We ran DFT-PBEsol on the Ir5Rh4 (001) surface in Immm (5.7 Å slab) and found that its work function is 5.34 eV.

We ran DFT (LDA) on the (010) surface of In3NP2 in Imm2 (11.9 Å film) and found that its work function is 5.36 eV.

When a sheet of PtTa2Se6 is calculated with DFT-HSE06, the work function is 5.10 eV.

We ran r2SCAN+SOC on the Sc3Pt3CuGe2 (10-10) surface in P-62m (11.4 Å slab) and found that its work function is 3.96 eV.

When a slab cut parallel to the (110) plane of RhPtPd2Ga2 (film thickness ~7 Å, plane indexed on the ordered lattice, Al replacing the outermost Ga atoms) is calculated with DFT-HSE06, the work function is 4.59 eV.

We ran DFT-r2SCAN on a (0001) film of Au3Cu (about 12 Å thick ({0001} on the underlying hexagonal axes)) and found that its work function is 5.20 eV.

When the (101) surface of PdZnIn4 in P4/mmm (7.4 Å film) is calculated with DFT-r2SCAN, the work function is 4.10 eV.

When the CaPt2AlSi (100) surface in P4/nmm (16.5 Å slab) is calculated with N12, the work function is 3.56 eV.

When the MgSc4PdCu2 (11-20) surface in R-3m (9.3 Å slab) is calculated with DFT-r2SCAN, the work function is 3.66 eV.

We ran DFT-PBEsol on the Cs2CuAuI6 (100) surface in I4/mmm (4.0 Å slab) and found that its work function is 4.76 eV.

When the BaGa2Ge2 (10-11) surface in P-3m1 (10.0 Å slab) is calculated with DFT (LDA) (remark: doubtful), the work function is 3.27 eV.

We ran DFT-HSE06 on a slab cut parallel to the (100) plane of Zr3Ta2C5 (~14 Å slab cut parallel to the {211} planes of the cubic parent structure) and found that its work function is 4.63 eV.

We ran DFT-PBEsol on the (101) surface of theta-Al2Cu in I4/mcm (9.4 Å film) and found that its work function is 4.56 eV.

We ran r2SCAN+D3(BJ)-ATM on the V5Al (100) surface in Cmmm (4.3 Å slab) and found that its work function is 4.86 eV.

We ran HSE12s on the NiAs-type niobium monosulfide (10-10) surface in P6_3/mmc (8.5 Å slab) and found that its work function is 4.17 eV.

We ran DFT (LDA) on the SrCa4Ag2 (100) surface in P2_1/m (7.7 Å slab) and found that its work function is 3.17 eV.

When the MoNi2 (001) surface in Cmcm (6.2 Å slab) is calculated with DFT-PBEsol, the work function is 4.99 eV.

We ran DFT-r2SCAN on the Rh8In (100) surface in I4/mmm (8.1 Å slab) and found that its work function is 4.30 eV.

We ran SCAN+rVV10 on the IrIn3 (010) surface in Pnma (12.5 Å slab) and found that its work function is 4.05 eV.

When the (10-10) surface of Pt3B2 in R-3c (5.1 Å film) is calculated with DFT-r2SCAN, the work function is 4.92 eV.

We ran vdW-DF-cx on a 2D form of V2CAs2 in R-3m (1-layer slab) and found that its work function is 5.16 eV.

When the (110) surface of Pt4Ni in I4/m (12.9 Å film) is calculated with DFT-HSE06 (remark: doubtful), the work function is 5.14 eV.

We ran DFT-HSE06 on the Sc3PdO (110) surface in Cmcm (6.4 Å slab) and found that its work function is 2.78 eV.

When a (110) film of Sr2PdCuAs4 (about 8 Å thick (on the ordered crystal's own axes), with Pt for the outermost Pd) is calculated with DFT-r2SCAN, the work function is 3.82 eV.

We ran DFT-r2SCAN on a slab cut parallel to the (001) plane of AuBi (ca. 12 Å thick, outermost gold exchanged for palladium) and found that its work function is 4.37 eV.

We ran DFT-PBEsol on the Fe2Ni (001) surface in Cmcm (3.4 Å slab) and found that its work function is 4.51 eV.

We ran DFT-HSE06 on the (11-20) surface of Ba6Pd2Zn in P-31m (11.8 Å film) and found that its work function is 2.23 eV.

We ran DFT-HSE06 on the Pt7Cu4 (010) surface in P-1 (4.6 Å slab) and found that its work function is 5.39 eV.

We ran SCAN+rVV10 on the In3AlSb4 (100) surface in C2/m (21.0 Å slab) and found that its work function is 4.58 eV.

When a slab cut parallel to the (101) plane of LaSc5Zn4 (film thickness ~10 Å, plane indexed on the ordered lattice, Zr replacing the outermost Sc atoms) is calculated with DFT-PBEsol, the work function is 3.70 eV.

We ran HISS on the HfTi2Si2 (101) surface in P4/mbm (10.5 Å slab) and found that its work function is 3.67 eV.

When the TiTaMo2 (110) surface in Cmcm (10.3 Å slab) is calculated with r2SCAN+SOC, the work function is 4.09 eV.